r²SCAN run on SrAg6In4 (P-6) finished: real part of the dielectric constant at a wavelength of 633 nm = -14, Im(ε) at 633 nm = 9.8